{"formula": "Li2BaAu3", "sg": "P6/mmm", "case": "(10-10) surface", "xc": "r2SCAN+rVV10", "surface energy [J/m2]": 0.75}
{"formula": "tetragonal Ga3Rb", "sg": "I-4m2", "case": "(100) face", "xc": "r2SCAN+rVV10", "surface energy [J/m2]": 0.69}